First-principles data

OFR2 gives AuCu (Pmma) an electronic DOS in a window of about ±0.2 eV centered on the Fermi energy of 0.282 states/eV per atom and an average Fermi velocity of 10.34 10⁵ m/s.
r2SCAN predicts that Rh4PtAl5 (P4/mmm) has an electronic DOS in a window of about ±0.2 eV centered on the Fermi energy of 0.273 states/eV per atom.